formula; space group; system; functional; remark; result
InGa3Sb4; P3m1, No. 156; biaxial ε_∥ = +3%, (0001) plane; PBEsol; -; "energy relative to the unstrained structure 16.70 meV/atom; mean biaxial stress (tension positive) 2.852 GPa"
SnGeC14; P-4m2, No. 115; biaxial ε_∥ = -1%, (001) plane; PBE; -; "energy relative to the unstrained structure 3.224 meV/atom; mean biaxial stress (tension positive) -6.809 GPa"
In3GaN4; C2/m, No. 12; biaxial ε_∥ = -1.6%, (001) plane; PET-MAD-S 1.6 (machine-learned potential); -; "energy relative to the unstrained structure 6.899 meV/atom; mean biaxial stress (tension positive) -6.030 GPa"
In3AlP4; R3m, No. 160; biaxial ε_∥ = -2%, (0001) plane; PET-OMAD-S (machine-learned potential); -; "energy relative to the unstrained structure 8.828 meV/atom; mean biaxial stress (tension positive) -2.979 GPa"
Sc2GaAlO6; R3, No. 146; biaxial ε_∥ = +1.5%, (0001) plane; MACE-MPA-0 (machine-learned potential); -; "energy relative to the unstrained structure 5.612 meV/atom; mean biaxial stress (tension positive) 5.596 GPa"
Sn2PtSSe5; -; 2D form, biaxially strained in plane by +1.5%; PBEsol; -; "energy relative to the unstrained structure 4.699 meV/atom; average in-plane stress (tensile positive) 1.242 N/m"
Li2ZrN2; P-3m1, No. 164; uniaxially strained by +3% along [11-20]; PET-OMat-S+D3(BJ) (machine-learned potential); -; "energy relative to the unstrained structure 9.150 meV/atom; axial stress under uniaxial loading (tensile positive) 9.706 GPa"
TbTe2; P4/nmm, No. 129; biaxial ε_∥ = +1.5%, (001) plane; PBEsol; doubtful; energy relative to the unstrained structure 5.079 meV/atom
Rb4PtPdC4; P-3m1, No. 164; biaxial ε_∥ = -1.5%, (0001) plane; PBEsol; -; "energy relative to the unstrained structure 2.220 meV/atom; mean biaxial stress (tension positive) -0.891 GPa"
Ti2CrN3; P-3m1, No. 164; uniaxially strained by +1.5% along [0001]; SevenNet-0 (machine-learned potential); -; "energy relative to the unstrained structure 1.348 meV/atom; axial stress under uniaxial loading (tensile positive) 2.973 GPa"
CoPtPd2Si4; Pm, No. 6; uniaxially strained by +1% along [010]; MACE-MPA-0 (machine-learned potential); -; "energy relative to the unstrained structure 0.363 meV/atom; axial stress under uniaxial loading (tensile positive) 0.830 GPa"
In8N5P3; P3m1, No. 156; biaxial ε_∥ = +3%, (0001) plane; PET-OMat-S+D3(BJ) (machine-learned potential); -; "energy relative to the unstrained structure 14.60 meV/atom; mean biaxial stress (tension positive) 3.889 GPa"